[PBEsol+U] Cu3SrO4 [Cmmm], -1.5% axial strain along [010] at fixed cross-section (remark: doubtful): maximum atom-resolved spin moment = 0.582 μB
[PBEsol] HfAg2BaS4 [I222] (remark: doubtful): mean clamped-ion dielectric constant = 7.347, polarization-averaged long-wavelength refractive index = 2.711